First-principles data

Within r²SCAN, the (1 1 1) surface plane of TiAu₂Zn [Fm3̄m] (terminated by Au over Ti) is found to have a work function of 4.74 eV.

The (0 0 1) surface plane of La₅P₄Se [Immm] (terminated by half a plane of LaSe over P) was studied in r²SCAN+rVV10, where its work function equals 2.66 eV.

Within r²SCAN, the (0 1 1) surface plane of UPtGe [Imm2] (terminated by Pt over U) is found to have a work function of 3.52 eV.

The (101̄0) surface plane of CeGa₂ [P6/mmm] (terminated by half a plane of Ce over Ga) was studied in r²SCAN, where its work function equals 2.65 eV.

Within r²SCAN, the (100) surface of LaPd2SbP [P4/nmm] (ending in LaPd2SbP over LaPd2SbP) is found to have a work function of 4.13 eV.

Within r²SCAN, the (1 0 1) surface plane of L10 PdZn (terminated by PdZn over PdZn) is found to have a work function of 4.73 eV.

Within r²SCAN, the (001) surface of Ba6O5F [C2/m] (ending in half a plane of Ba over 3 O) is found to have a work function of 2.53 eV.

The (1 0 0) surface plane of SrPtIn₆ [P4/mmm] (terminated by SrPtIn₂ over 4 In) was studied in r²SCAN, where its work function equals 3.64 eV.

The (101̄0) surface plane of ZrNiGa [P6̄2m] (terminated by ZrNiGa over Ga) was studied in r²SCAN, where its work function equals 4.31 eV.

The (100) surface of La8Ir5Pd [I-4] (ending in 2 La over Ir) was studied in r²SCAN, where its work function equals 2.54 eV.

The (100) surface of La4RuAu3 [Pm] (ending in half a plane of LaAu over Au) was studied in r²SCAN, where its work function equals 2.83 eV.

The (101̄0) surface plane of Ni₂Ga [P6₃/mmc] (terminated by half a plane of Ni over NiGa) was studied in r²SCAN, where its work function equals 4.74 eV.

Within r²SCAN, the (011) surface of ZnFeSnO4 [Imma] (ending in Zn over 3 O) is found to have a work function of 4.51 eV.

Within r²SCAN, the (1 1 0) surface plane of Ca₅Pt₂ [C2/c] (terminated by Ca over Pt) is found to have a work function of 2.78 eV.

The (1 0 0) surface plane of MnFe₃B₄ [Pm] (terminated by FeB over FeB and FeB) was studied in r²SCAN, where its work function equals 4.54 eV.

The (1 1 0) surface plane of YGe₂ [Cmmm] (terminated by Ge over Y) was studied in r²SCAN, where its work function equals 3.32 eV.

The (103) surface of Ti2Ag [I4/mmm] (ending in Ti2Ag over Ti2Ag) was studied in r²SCAN, where its work function equals 4.24 eV.

Within r²SCAN, the (10-10) surface of δ-MoN [P63mc] (ending in 2 N over 2 Mo) is found to have a work function of 4.39 eV. In the lab, MoN (phase not stated) shows a work function of 5.33 eV (capacitor top electrode material).

Within r²SCAN+rVV10, the (101̄1) surface plane of CdIn₄Sb₄S [R3m] (terminated by half a plane of Sb over In and S) is found to have a work function of 4.56 eV.

Within r²SCAN, the (0 0 1) surface plane of FeB-type EuCu (terminated by Eu over Cu) is found to have a work function of 2.71 eV.

Within r²SCAN, the (0 1 0) surface plane of LaPdIn₂ [Cmcm] (terminated by La over 2 In) is found to have a work function of 3.02 eV.

Within r²SCAN, the (1 0 1) surface plane of TaW₇ [P4/mmm] (terminated by half a plane of TaW over 2 W) is found to have a work function of 4.01 eV.

Within r²SCAN, the (101̄0) surface plane of Co₃Ru [P6̄m2] (terminated by CoRu over 2 Co) is found to have a work function of 4.56 eV.

Within r²SCAN, the (2 1 1) surface plane of skutterudite BaPt₄Ge₁₂ (terminated by Ge over Ge and Ge) is found to have a work function of 4.45 eV.